RPBE gives F diffusion in bulk Mo (remark: the same calculation in r2SCAN missed its lab check) an activation energy for interstitial F migration of 0.21 eV. r2SCAN meta-GGA predicts that interfacial diffusion of F at the W(110)/TiN(111) coincidence interface with N-terminated TiN (matched at 14:13 surface cells, rotated by 0.8°, TiN strained by 0.8% and -2.2%) (remark: this method missed its lab check; an idealized interface; metastable, as the host can rebuild around the defect) has an activation energy for migration of interstitial F along [-111] of 1.88 eV and an activation energy for migration of interstitial F along [1-12] of 1.88 eV.